## hexagonal Sc$_6$FeTe$_2$ (space group P-62m, #189)
r2SCAN results
occupation n_3d per Sc atom: 2.0
normalized first moment of the occupied Sc 3d projected density of states about E$_F$: -1.49 eV
occupation n_3d per Fe atom: 6.8
normalized first moment of the occupied Fe 3d projected density of states about E$_F$: -2.43 eV
occupation n_5s per Te atom: 1.7
normalized first moment of the occupied Te 5s projected density of states about E$_F$: -12.90 eV